At the r²SCAN+U+rVV10 level, tetragonal spinel cobalt manganite shows a volume per atom of 10.8 Å3/atom.
According to r²SCAN, La$_{2}$Bi$_{2}$Ti$_{3}$O$_{12}$ in Pc has a net spin moment of 0.00 μB per atom.
At the r²SCAN level, Ba$_{8}$Bi$_{16}$O$_{47}$S in Cm shows a volume per atom of 17.6 Å3/atom.
At the r²SCAN, against HSE06's band edges level, a Ca-for-Y substitution in scheelite-type yttrium vanadate shows a position of the defect's donor level below E$_{CBM}$ of 3.62 eV, an acceptor level above the VBM of 0.78 eV and a deepest defect transition level, from the nearer of the VBM and CBM of 0.78 eV.
At the HSE06 level, NaZr$_{2}$N$_{3}$O$_{12}$ in R$\bar{3}$c (no spin) shows a calculated bandgap energy of 4.92 eV.
According to r²SCAN, LuScSiO$_{5}$ in C2/c has a shear modulus of elasticity of 62 GPa and an E-modulus of 160 GPa.
According to r²SCAN, Th$_{3}$AsN$_{3}$ in R$\bar{3}$ has a formation energy from the elements of -1.82 eV atom⁻¹.
According to r²SCAN, the (101) surface of Fe4Ir in I4/m has an E$_{surf}$ of 2.64 J/m^2.
At the r²SCAN level, Mg$_{8}$Hg$_{3}$RuS$_{12}$ in P1 shows a shear modulus of elasticity of 18 GPa and an E-modulus of 50 GPa.
According to r²SCAN, Y7V8TcO32 in I-4 (remark: the magnetic order is undecided) has a net spin moment of 0.08 μB per atom.
According to r²SCANh, Bi3Ta12O32(AsO4) in Cm has a volume per atom of 13.1 Å3/atom.
According to r²SCANh, TlAg$_{15}$Ga$_{16}$Se$_{24}$S$_{8}$ in P1 has a volume per atom of 24.1 Å3/atom.